{"formula": "ScAl7N8", "sg": "Cm", "case": "Cd_Sc center, ordered alloy", "xc": "r2SCAN meta-GGA", "remark": "the spin is unsure; this charge state isn't settled", "Cd site-projected magnetic moment inside the PAW augmentation sphere, defect charge +1 [μ_B]": 0.12}